Pd6Te5S in R32 by DFT-r2SCAN → volume per atom 20.9 Å3/atom
intermetallic CoPd3 in R-3m, under an applied pressure of 15 GPa by DFT-r2SCAN → volume per atom 13.2 Å3/atom
Mg2Mn3S2Te3 in R3m by DFT-PBEsol → volume per atom 27.2 Å3/atom
Fe2Si8As3P5 in P1, P1 site ordering, fraction of unlike pairs = 47% by DFT-HSE06 → calculated direct band gap 1.887 eV, energy per atom referenced to the P1-ordered phase with 58% unlike pairs 5.396 meV per atom
intermetallic Nb3MoRu2 in P4/mmm by rVV10 (remark: doubtful: the k-mesh, or the interpolation on it, may be too coarse) → D(E) averaged from about 0.2 eV below to about 0.2 eV above EF 0.830 states/eV per atom
intermetallic CoSn2 in I4/mcm, (100) plane strained biaxially by +1.6% by WC → calculated bandgap energy 0.00 eV
intermetallic Zn7Sn in Fm-3m by DFT-HSE06 → calculated bandgap energy 0.00 eV
Mg2SiGeP2As2 in C2, C2 site ordering, fraction of unlike pairs = 50% by PBEsol+D3(BJ) → calculated bandgap energy 1.31 eV